Computed values

1. C2/m TaSb2(001) on P6322 BaAl2O4(0001): r2SCAN+rVV10 with HSE06 band edges (remark: this method failed a lab check: a barrier's change between two metals on one substrate) n-type Schottky barrier height 1.34 eV, p-type Schottky barrier height 4.30 eV
2. monolayer MoSi2N4 on TiSe2: r2SCAN+rVV10 with HSE06 band edges (remark: this method failed a lab check: a barrier's change between two contacts, against spectra) n-type Schottky barrier height 1.79 eV, p-type Schottky barrier height 0.582 eV
3. SrO(100) with a MoN(10-10) overlayer: r2SCAN+rVV10 with HSE06 band edges (remark: this method failed a lab check: a barrier's change between two metals on one substrate) n-type Schottky barrier height 1.95 eV, p-type Schottky barrier height 2.83 eV
4. CaIn2P2(10-10) with a NiAl(110) overlayer: r2SCAN+rVV10 with HSE06 band edges (remark: this method failed a lab check: a barrier's change between two metals on one substrate) n-type Schottky barrier height 1.51 eV, p-type Schottky barrier height -0.373 eV
5. NdPdBi(110) with a ThRh3(110) overlayer: r2SCAN+rVV10 with HSE06 band edges (remark: this method failed a lab check: a barrier's change between two metals on one substrate; 4f levels left out) n-type Schottky barrier height 0.364 eV, p-type Schottky barrier height -0.151 eV
6. Cu2CdGeTe4(001) with a CuAl(001) overlayer: r2SCAN+rVV10 with HSE06 band edges (remark: this method failed a lab check: a barrier's change between two metals on one substrate) n-type Schottky barrier height 0.329 eV, p-type Schottky barrier height 0.197 eV
7. Ru(0001) on Li2CO3(001): r2SCAN+rVV10 with HSE06 band edges n-type Schottky barrier height 4.03 eV
8. Ta3I7(001) with a NiSi2(111) overlayer: r2SCAN+rVV10 with HSE06 band edges (remark: this method failed a lab check: a barrier's change between two metals on one substrate) n-type Schottky barrier height 0.341 eV, p-type Schottky barrier height 0.902 eV
9. AlAs(110) with a CoGa(110) overlayer: r2SCAN+rVV10 with HSE06 band edges (remark: this method failed a lab check: a barrier's change between two metals on one substrate) n-type Schottky barrier height 0.450 eV, p-type Schottky barrier height 1.53 eV
10. La(111) on YOF(0001): r2SCAN+rVV10 with HSE06 band edges n-type Schottky barrier height 1.61 eV
11. ZnTe(001)–Ag interface: r2SCAN with HSE06 band edges (remark: this method failed a lab check: a barrier's change between two contacts on one III–V crystal; this method failed a lab check: a barrier's change between two nitrides or other such compounds on Si or Ge) n-type Schottky barrier height 1.27 eV, p-type Schottky barrier height 0.692 eV
12. I4/mmm TiAl3(101) on P-3m1 Ge2As2Te5(0001): r2SCAN+rVV10 with HSE06 band edges (remark: this method failed a lab check: a barrier's change between two metals on one substrate) n-type Schottky barrier height 0.0294 eV, p-type Schottky barrier height 0.422 eV